Simulation summary

SiAs₂Se₅ [P2₁/c] by r²SCAN => computed smallest direct gap 2.14 eV
AlInO₃ [P6₃/mmc] by HSE06 => computed smallest direct gap 4.44 eV, crystal density 5.83 g/cm³, E_hull (compound itself excluded from the hull) 36 meV per atom
Zr₃O₄NF [Amm2] by HSE06 => computed smallest direct gap 3.36 eV
Be₆MgC₂N₂ [R3m] by HSE06 => computed smallest direct gap 2.81 eV
MnLi₃O₄ [Pmn2₁] by r2SCAN+U => computed smallest direct gap 2.12 eV
zinc-blende MnTe by HSE06 => computed smallest direct gap 2.83 eV [experiment: MnTe (zincblende, F-43m): band gap = 3.2 eV (film)]
InBi₃O₆ [R3̄] by HSE06 => computed smallest direct gap 3.42 eV
VNb₂O₇ [P2₁/c] by r2SCAN+U+rVV10 => computed smallest direct gap 1.24 eV
AlBO₃ [Cc] by HSE06 => computed smallest direct gap 8.34 eV
Tc₂RuSr₂KO₉ [I4/mmm] by HSE06 => computed smallest direct gap 1.36 eV, crystal density 6.02 g/cm³, E_hull (compound itself excluded from the hull) 30 meV per atom
ZnFeO2 [Pna21] by r2SCAN+U => computed smallest direct gap 0.35 eV
RhSr₂O₅ [Pna2₁] by HSE06 => computed smallest direct gap 1.59 eV
SnCs₄Ge₈ [Cm] by r²SCAN => computed smallest direct gap 2.07 eV
BiGeSe₃ [R3̄], NSP calculation by r2SCAN+rVV10 => computed smallest direct gap 0.61 eV
Na4MoSe5 [P1] by r²SCAN => computed smallest direct gap 0.72 eV
GaZnPO [P2₁] by r2SCAN+rVV10 => computed smallest direct gap 0.90 eV
Ni₂Bi₂S₅ [C2/m] by r2SCAN+rVV10 => computed smallest direct gap 0.81 eV
In₂MgSrO₅ [Pbam] by r²SCAN => computed smallest direct gap 2.73 eV
Al₈BC₆N [P3m1] by r2SCAN+rVV10 => computed smallest direct gap 1.65 eV
Al₂ScYO₆ [I4₁/a] by HSE06 => computed smallest direct gap 6.08 eV
Sn₂HfO₆ [Pnnm] by r2SCAN+rVV10 => computed smallest direct gap 2.68 eV
TlFeTe2 [C2/c] by HSE06 => computed smallest direct gap 1.25 eV, computed Eg^SOC 1.15 eV [experiment: TlFeTe2 (phase not stated): band gap = 0.42 eV (electrical conductivity vs temperature)]
Sc₂GeSe₅ [C2/m] by r2SCAN+rVV10 => computed smallest direct gap 1.20 eV
SnF4 [I4/mmm] by HSE06 => computed smallest direct gap 5.85 eV